Computed values

formula & case & method & remark & result \\
\hline
amorphous InGaZnO4 of low density (4.75 g/cm³) & O atom (bonded to 2 In, 1 Ga and 1 Zn at 1.95 to 2.24 Å), defect-free, quenched sample 4 & HSE06 on r2SCAN geometries & such values missed their lab check; a learned potential made the glass & NQCC C_Q for ¹⁷O 4.79 MHz \\
amorphous In-Ga-Zn-O (In:Ga:Zn = 4:2:3) & O atom (bonded to 2 In, 1 Ga and 1 Zn at 1.94 to 2.38 Å), defect-free, quenched sample 4 & HSE06 on r2SCAN geometries & such values missed their lab check; a learned potential made the glass & NQCC C_Q for ¹⁷O 3.28 MHz \\
amorphous form of In$_2$O$_3$ & O atom (bonded to 4 In; 3.66 Å from the defect) at interstitial H (charge -1; as a hydroxyl; nearest metals In at 2.9 Å, In at 2.9 Å, In at 2.9 Å, In at 3.0 Å and In at 3.0 Å) & LAK on r2SCAN geometries & such values missed their lab check; a learned potential made the glass; it may ionize in a larger cell; metals trap two of the electrons, and in HSE06 such forms are almost never as stable as charge +1; includes a lasting rearrangement of the glass & NQCC C_Q for ¹⁷O -3.15 MHz \\
amorphous In-Ga-Zn-O (In:Ga:Zn = 2:2:1) & O atom (bonded to 2 In and 1 Ga; 3.86 Å from the defect) at interstitial H (charge -1; as a hydroxyl; nearest metals In at 2.6 Å, In at 2.6 Å, In at 2.8 Å, Zn at 3.1 Å and In at 3.2 Å) & r2SCAN & such values missed their lab check; a learned potential made the glass; metals trap two of the electrons, and in HSE06 such forms are almost never as stable as charge +1; includes a lasting rearrangement of the glass; the sign means little, as η is near 1 & NQCC C_Q for ¹⁷O -3.60 MHz; EFG asymmetry parameter η 0.97 \\
amorphous In-Ga-Zn-O (In:Ga:Zn = 1:1:2) & O atom (neighbours Ga at 1.92 Å (which has 6 O), In at 2.01 Å (5 O), In at 2.28 Å (6 O); 2.87 Å from the defect) at an O vacancy holding one H (charge +1; as H on metal; the missing O was bonded to 1 In, 1 Ga and 2 Zn; nearest metals Zn at 1.9 Å, Zn at 1.9 Å, In at 2.3 Å, Ga at 2.9 Å and Ga at 3.6 Å) & LAK on r2SCAN geometries & such values missed their lab check; a learned potential made the glass & NQCC C_Q for ¹⁷O -4.69 MHz; EFG asymmetry parameter η 0.86 \\
amorphous In-Ga-Zn-O (In:Ga:Zn = 1:4:1) & O atom (bonded to 2 Ga and 2 Zn; 2.44 Å from the defect) at an O vacancy holding one H (charge -1; as H on metal; the missing O was bonded to 3 Ga; nearest metals Ga at 1.8 Å, Ga at 2.0 Å, Ga at 2.3 Å, In at 2.8 Å and Ga at 2.9 Å) & r2SCAN & such values missed their lab check; a learned potential made the glass; metals trap two of the electrons, and in HSE06 such forms are almost never as stable as charge +1; includes a lasting rearrangement of the glass & NQCC C_Q for ¹⁷O -2.42 MHz; EFG asymmetry parameter η 0.80 \\
amorphous In-Ga-Zn-O (In:Ga:Zn = 2:1:2) & O atom (bonded to 2 In and 1 Zn; 3.10 Å from the defect) at interstitial H (charge -1; as a hydroxyl; nearest metals Zn at 2.3 Å, In at 2.5 Å, Zn at 2.5 Å, In at 2.6 Å and Ga at 2.7 Å) & r2SCAN & such values missed their lab check; a learned potential made the glass; it may ionize in a larger cell; metals trap two of the electrons, and in HSE06 such forms are almost never as stable as charge +1; includes a lasting rearrangement of the glass & NQCC C_Q for ¹⁷O 4.26 MHz; EFG asymmetry parameter η 0.63 \\